Crystal; Space group; Functional; Bulk modulus B0 [GPa]
TaCo2P2; P-3m1, no. 164; DFT-PBEsol; 231
CoNi3; I4/mmm, no. 139; DFT-PBEsol; 234
Ba3CaSn2Bi2; Fmmm; DFT-PBEsol; 34
KRb3Tl2I6; C2, no. 5; PET-MAD-S 1.6 (machine-learned potential); 12
KIrS2; P6_3/mmc, no. 194; DFT-PBEsol; 77
CaLaYZn; I4/mmm, no. 139; PET-OMat-S (machine-learned potential); 29
MoNiAl; Imma, no. 74; PET-OMat-S (machine-learned potential); 204
Hg3CdSe2Te2; R3m; Stillinger-Weber (force field); 47